Calculated properties

We ran DD-PBE0 on HSE06 geometries on a Ta_Hf center in hafnium oxide (Pca21) (charge -1, spin 1, about C1 symmetry, nucleus: Ta with 7 O at 2.12 to 2.31 Å, part of the defect and with the most spin) (remark: transition-metal guests' couplings missed their lab check; the electron may be partly the host's own; the orbital term is left out, and may be large; the isotropic part lacks core polarization) and found that its anisotropic hf constant b(¹⁸¹Ta) (defined by A∥ = a + 2b) is 16.1 MHz.
We ran DD-PBE0 on HSE06 geometries on H_i-Ta_Zr in monoclinic zirconia (charge -1, spin 1/2, about C1 symmetry, nucleus: Ta with 1 H at 1.81 Å and 7 O at 2.07 to 2.32 Å, part of the defect and with the most spin) (remark: transition-metal guests' couplings missed their lab check; the orbital term is left out, and may be large; the isotropic part lacks core polarization) and found that its anisotropic hf constant b(¹⁸¹Ta) (defined by A∥ = a + 2b) is -66.6 MHz.
When Ta on Ti's site in rutile TiO2 (P42/mnm) (charge 0, spin 1/2, about C2v symmetry, nucleus: Ta with 6 O at 1.96 to 1.99 Å, part of the defect, 8.86 Å from the atom with the most spin) is calculated with DD-PBE0 on HSE06 geometries (remark: transition-metal guests' couplings missed their lab check; the defect's images may have set the spin's place; the isotropic part lacks core polarization), the anisotropic hf constant b(¹⁸¹Ta) (defined by A∥ = a + 2b) is 0.08 MHz.